- the reaction cyclo[C(CH)CH(O)CHCCCH]* → CHCCHCCCHCHO* on Ru(10-11): harmonic transition-state theory on RPBE//rev-vdW-DF2 log₁₀ of the forward rate constant kf (s⁻¹) at 200 °C 4.0, log₁₀ of the forward rate constant kf (s⁻¹) at 300 °C 5.7, log₁₀ of the forward rate constant kf (s⁻¹) at 400 °C 7.0, lg(k_rev/s⁻¹) at 300 °C -2.9
- *Mo(CH2CHCH2)2 + *O → *Mo(CH2CHCH2) + *CH2CH(CH2)O on Mo(110): harmonic transition-state theory on r²SCAN+rVV10//rev-vdW-DF2 (remark: the same calculation in rev-vdW-DF2 missed its lab check on barriers; only an estimate, as no saddle converged) log10 of the forward rate constant in site⁻¹ s⁻¹ at 200 °C and unit coverages -18.7, log10 of the forward rate constant in site⁻¹ s⁻¹ at 300 °C and unit coverages -13.2, log10 of the forward rate constant in site⁻¹ s⁻¹ at 400 °C and unit coverages -9.3, log10 of the reverse rate coefficient in s⁻¹ per surface site at 300 °C, for unit coverages of the reacting species 8.1
- the reaction Rh(Cp)* + H* → Rh* + CpH* on Rh(111): harmonic transition-state theory on r²SCAN+rVV10//rev-vdW-DF2 (remark: the same calculation in rev-vdW-DF2 missed its lab check on barriers; the path may rise further; a lower path, on which other bonds change too, may exist; only an estimate, as no saddle converged; the slab's lower magnetic state isn't used) log10 of the forward rate constant in site⁻¹ s⁻¹ at 200 °C and unit coverages -5.4, log10 of the forward rate constant in site⁻¹ s⁻¹ at 300 °C and unit coverages -2.1, log10 of the forward rate constant in site⁻¹ s⁻¹ at 400 °C and unit coverages 0.2, log10 of the reverse rate coefficient in s⁻¹ per surface site at 300 °C, for unit coverages of the reacting species 6.2
- reaction C2H2* → 2 CH* on Ir(111) precovered with 7.8 CH per nm², 1.03 nm² cell: harmonic transition-state theory on optB88-vdW//rev-vdW-DF2 (remark: the same calculation in rev-vdW-DF2 missed its lab check on clean surfaces' barriers; the barrier may be too high, as the path starts above the reactants' lowest state) log₁₀ of the forward rate constant kf (s⁻¹) at 200 °C -0.1, log₁₀ of the forward rate constant kf (s⁻¹) at 300 °C 2.1, log₁₀ of the forward rate constant kf (s⁻¹) at 400 °C 3.8, log10 of the reverse rate coefficient in s⁻¹ per surface site at 300 °C, for unit coverages of the reacting species 1.6